Calculated properties

r2SCAN+U, at the ground state's structure predicts that Sr3(BO3)2 [R-3c] has an estimated depth of Eu²⁺'s 5d level below the conduction band of 0.51 eV.